AuSr2Sb in #123 / PET-OMAD-S (machine-learned potential) / G_Hill: 24.19 GPa / VRH Young's modulus: 60.75 GPa / ΔE (vs. Fm-3m phase): 69.54 meV atom⁻¹ / Poisson's ratio from the Hill-averaged bulk and shear moduli: 0.256 / longitudinal sound speed in the polycrystalline material: 3.233 km s⁻¹ / transverse sound velocity v_t of the polycrystalline aggregate: 1.852 km s⁻¹
In2Ga2N3Sb in R3m / PET-OMAD-S (machine-learned potential) / G_Hill: 24.77 GPa / VRH Young's modulus: 68.33 GPa / elastic stiffness coefficient c11: 127.3 GPa / elastic stiffness coefficient c12: 62.84 GPa / elastic stiffness coefficient c13: 83.94 GPa / elastic stiffness coefficient c33: 140.5 GPa
NiPtHf2 in #38 / SevenNet-0 (machine-learned potential) / G_Hill: 25.11 GPa / VRH Young's modulus: 71.73 GPa / Poisson's ratio from the Hill-averaged bulk and shear moduli: 0.428 / longitudinal sound speed in the polycrystalline material: 3.732 km s⁻¹ / transverse sound velocity v_t of the polycrystalline aggregate: 1.321 km s⁻¹ / Debye temperature from elastic constants: 171.8 K
CsLuSTe in R3m / PET-OMat-S (machine-learned potential) / G_Hill: 20.85 GPa / VRH Young's modulus: 51.99 GPa / elastic stiffness coefficient c11: 62.93 GPa / elastic stiffness coefficient c12: 18.50 GPa / elastic stiffness coefficient c13: 19.09 GPa / elastic stiffness coefficient c33: 68.93 GPa
Sr2SiO4 in #139 / rigid-ion Morse (force field) / G_Hill: 54.21 GPa / VRH Young's modulus: 143.1 GPa / elastic stiffness coefficient c11: 162.1 GPa / elastic stiffness coefficient c12: 103.5 GPa / elastic stiffness coefficient c13: 116.3 GPa / elastic stiffness coefficient c33: 210.8 GPa
Rb5AgO2Te in P4/mmm / DFT-PBEsol / G_Hill: 9.54 GPa / VRH Young's modulus: 24.96 GPa / elastic stiffness coefficient c11: 39.12 GPa / elastic stiffness coefficient c12: 8.40 GPa / elastic stiffness coefficient c13: 13.73 GPa / elastic stiffness coefficient c33: 47.05 GPa
In2CdSiO6 in #146 / MACE-MPA-0+D3(BJ) (machine-learned potential) / G_Hill: 64.93 GPa / VRH Young's modulus: 171.9 GPa / elastic stiffness coefficient c11: 295.2 GPa / elastic stiffness coefficient c12: 152.1 GPa / elastic stiffness coefficient c13: 94.22 GPa / elastic stiffness coefficient c33: 222.8 GPa
ZrScMg in #107 / PET-MAD-S 1.6 (machine-learned potential) / G_Hill: 24.64 GPa / VRH Young's modulus: 64.31 GPa / elastic stiffness coefficient c11: 97.54 GPa / elastic stiffness coefficient c12: 19.47 GPa / elastic stiffness coefficient c13: 49.51 GPa / elastic stiffness coefficient c33: 63.07 GPa
ZnLa2 in P4/mmm / MACE-MPA-0 (machine-learned potential) / G_Hill: 21.08 GPa / VRH Young's modulus: 52.94 GPa / elastic stiffness coefficient c11: 58.26 GPa / elastic stiffness coefficient c12: 23.36 GPa / elastic stiffness coefficient c13: 27.48 GPa / elastic stiffness coefficient c33: 52.18 GPa
Ta2NbSb in Ama2 / SevenNet-0 (machine-learned potential) / G_Hill: 73.50 GPa / VRH Young's modulus: 196.9 GPa / Poisson's ratio from the Hill-averaged bulk and shear moduli: 0.339 / longitudinal sound speed in the polycrystalline material: 4.851 km s⁻¹ / transverse sound velocity v_t of the polycrystalline aggregate: 2.392 km s⁻¹ / Debye temperature from elastic constants: 301.6 K
AlGaBSbP2 in #5 / MACE-MPA-0 (machine-learned potential) / G_Hill: 31.17 GPa / VRH Young's modulus: 82.12 GPa / highest Gamma-point phonon wavenumber of the calculated cell: 469.3 cm-1 / ΔH_mix relative to GaAlBP3 (Imm2) and GaAlBSb3 (Imm2): 59.03 meV atom⁻¹ / Poisson's ratio from the Hill-averaged bulk and shear moduli: 0.317 / H_V (empirical estimate): 4.707 GPa
CdHgSTe in Pm / Stillinger-Weber (force field) / G_Hill: 20.91 GPa / VRH Young's modulus: 55.04 GPa / highest Gamma-point phonon wavenumber of the calculated cell: 350.5 cm-1 / Poisson's ratio from the Hill-averaged bulk and shear moduli: 0.316 / longitudinal sound speed in the polycrystalline material: 3.398 km s⁻¹ / transverse sound velocity v_t of the polycrystalline aggregate: 1.761 km s⁻¹